First-principles data

According to r2SCAN+rVV10, cubic La3Pb (No. 221) has a V/N of 32 Å³ per atom.
At the r2SCAN+rVV10, for its lowest face level, orthorhombic BiGa3 (No. 57) shows an E_surf of 0.24 J m⁻² and an electron work function of 4.15 eV.
According to r2SCAN, monoclinic Ga4Ge6Os8Sn3 (No. 15) (temperature: 300) has a maximum directional lattice thermal conductivity at 300 K from the Boltzmann transport equation with r2SCAN of 0.94 W/(m K), a κ_L (avg., isotopically pure, 300 K, r2SCAN-BTE) of 0.88 W/(m K), a four-phonon scattering fraction for heat-carrying modes at 300 K from the Boltzmann transport equation with r2SCAN of 19.5 %, a phonon mean free path at 50% cumulative lattice thermal conductivity at 300 K (BTE, r2SCAN) of 3.4 nm, a lattice contribution to the thermal conductivity along a at 300 K (Boltzmann transport, r2SCAN functional) of 0.82 W/(m K) and a lattice thermal cond. κ_latt ∥ b (T = 300 K, r2SCAN, Boltzmann eq.) of 0.94 W/(m K).
At the r2SCAN+rVV10 level, B3 MgS (temperature: 300, grain: 20) shows a κ_ph ∥ c (300 K, BTE, r2SCAN) of 42.03 W/(m K).
According to HSEsol, orthorhombic Al3As3BeS (No. 31) has a calculated direct band gap of 2.46 eV, a calculated E_g^SOC of 2.38 eV, a density of 3.56 g/cm3 and a decomposition energy ΔE_d (compound minus competing phases) of 84 meV per atom.
At the strained cells' stresses (r2SCAN+rVV10) level, orthorhombic BaPdS2 (No. 63) shows a longitudinal modulus used as AMSET input of 78 GPa.
According to r2SCAN, monoclinic CaMgMn2O4 (No. 7) has a total magnetic moment per atom of 0.0 μB/atom.
At the r2SCAN level, tetragonal H2LiPd (No. 123) (no spin) shows a formation enthalpy of -0.4 eV per atom.